Computed values

Q: What does WC give for TiPd (Pm-3m) (at 16 GPa)?
A: The density of states within about 0.2 eV of the Fermi level is 1.446 states/eV per atom and the mean Fermi velocity is 3.847 10⁵ m/s.

Task: estimate the WC result for Ag3CeAs2 (P-3m1) (on the lattice of CeAg3Sb2).
Answer: density of states within about 0.2 eV of the Fermi level 1.382 states/eV per atom, spin polarisation near the Fermi level 92.67 % and largest spin moment on one atom 0.904 μB

Task: estimate the DFT (PBEsol) result for Mo3Nb7 (C2/m).
Answer: density of states within about 0.2 eV of the Fermi level 0.883 states/eV per atom, shear modulus (Hill average) 46.44 GPa, Young's modulus (Hill average) 129.7 GPa, Poisson's ratio (Hill average) 0.397, longitudinal speed of sound in a polycrystal 5.400 km/s and transverse speed of sound in a polycrystal 2.232 km/s

Q: What does hybrid DFT (HSE06) give for Ag7Ir (Fm-3m) (at 9 GPa)?
A: The density of states within about 0.2 eV of the Fermi level is 0.310 states/eV per atom.

Task: estimate the DFT (r2SCAN) result for W3CAs (Cmcm).
Answer: density of states within about 0.2 eV of the Fermi level 0.611 states/eV per atom

Task: estimate the DFT (PBEsol) result for Rh6NiPt (Cmmm).
Answer: density of states within about 0.2 eV of the Fermi level 1.478 states/eV per atom, spin polarisation near the Fermi level -1.28 % and largest spin moment on one atom 0.393 μB

Task: estimate the DFT (r2SCAN) result for PdCoLa4N4 (Cmmm).
Answer: density of states within about 0.2 eV of the Fermi level 0.244 states/eV per atom, spin polarisation near the Fermi level -25.97 % and largest spin moment on one atom 1.666 μB

Q: What does SCAN give for Ni2PdRuB2 (Fmm2) (-2.4% biaxial strain in the (010) plane) (remark: doubtful: the average over energy may be far from the value at the Fermi level itself, and can even change the other way)?
A: The density of states within about 0.2 eV of the Fermi level is 0.404 states/eV per atom.

Task: estimate the rMS-RPBEl result for ZrNi2Si2 (I4/mmm) (-2% biaxial strain in the (100) plane).
Answer: density of states within about 0.2 eV of the Fermi level 0.519 states/eV per atom

Q: What does DFT (PBEsol) give for ZnAu2Ba2 (C2/m) (+0.8% biaxial strain in the (001) plane)?
A: The density of states within about 0.2 eV of the Fermi level is 0.663 states/eV per atom, the energy relative to the unstrained cell is 0.555 meV/atom and the mean in-plane stress, positive in tension is 0.419 GPa.

Task: estimate the LDA+SOC result for GaCdTiMg (Pmmm) (-1.5% biaxial strain in the (010) plane, other dimensions held).
Answer: density of states within about 0.2 eV of the Fermi level 0.477 states/eV per atom and mean Fermi velocity 4.215 10⁵ m/s

Q: What does rev-vdW-DF2 give for RhRbCs2O6 (Fm-3m)?
A: The density of states within about 0.2 eV of the Fermi level is 1.461 states/eV per atom.

Q: What does hybrid DFT (HSE06) give for Al5NiPdSr (Imm2)?
A: The density of states within about 0.2 eV of the Fermi level is 0.260 states/eV per atom, the shear modulus (Hill average) is 53.19 GPa, the Young's modulus (Hill average) is 131.2 GPa, the Poisson's ratio (Hill average) is 0.233, the longitudinal speed of sound in a polycrystal is 5.874 km/s and the transverse speed of sound in a polycrystal is 3.465 km/s.

Q: What does hybrid DFT (HSE06) give for TiTa4Cr5 (P4/mmm)?
A: The density of states within about 0.2 eV of the Fermi level is 0.953 states/eV per atom.

Q: What does DFT (r2SCAN) give for Al2NiCo2Ru (P3m1)?
A: The density of states within about 0.2 eV of the Fermi level is 0.590 states/eV per atom, the spin polarisation near the Fermi level is -43.77 % and the largest spin moment on one atom is 1.250 μB.

Q: What does DFT-LDA give for Hf6C (P-31m)?
A: The density of states within about 0.2 eV of the Fermi level is 0.728 states/eV per atom.